Simulation summary

| Crystal | Symmetry | Functional | Result |
|---|---|---|---|
| SnGaNa | P-6m2 | r2SCAN | density 5.04 g/cm³; cohesive energy 2.63 eV/atom; states at Fermi level 0.05 per eV per atom |
| AlTiO3 | R32 | r2SCAN | density 4.30 g/cm³; energy above competing phases 77 meV/atom; cohesive energy 6.52 eV/atom |
| Tl<sub>2</sub>Sb | I4/mmm | r2SCAN | density 9.48 g/cm³; energy above competing phases 63 meV/atom; cohesive energy 2.21 eV/atom; states at Fermi level 0.31 per eV per atom |
| PbRh<sub>2</sub>Sc | I4/mmm | r2SCAN | density 11.14 g/cm³; cohesive energy 5.12 eV/atom; states at Fermi level 0.276 per eV per atom |